DFT results

Q: What does DD-PBE0 on HSE06 geometries give for a Mn_Zr center in monoclinic zirconia (charge +2, spin 1/2, about C1 symmetry, nucleus: Zr with 7 O at 2.03 to 2.33 Å, 3.94 Å from the atom with the most spin) (remark: not checked against measurements; the ground state is unsure; may be spin-contaminated)?
A: The CQ(⁹¹Zr) is -47.2 MHz.

Task: estimate the DFT-HSE06 result for the (Si_Hf + W_Hf) complex in HZO (HfZrO4) (space group Pc) (polar orthorhombic phase, Hf and Zr in alternate (001) planes, charge -1, spin 3/2, about C1 symmetry, nucleus: Zr with 7 O at 2.06 to 2.30 Å, 3.34 Å from the atom with the most spin) (remark: not checked against measurements).
Answer: CQ(⁹¹Zr) 29.5 MHz and electric field gradient asymmetry parameter 0.61